DFT results

At the LDA level, Mn2P in I4/mcm (+3.6% shear strain between [001] and [110]) (remark: without LO-TO splitting) shows a top zone-centre optical mode of 531 cm⁻¹.

At the r2SCAN level, cobalt digermanide (CoGe2) in No. 64 (+1.5% (100) biaxial strain) (remark: without LO-TO splitting) shows a top zone-centre optical mode of 286 cm⁻¹.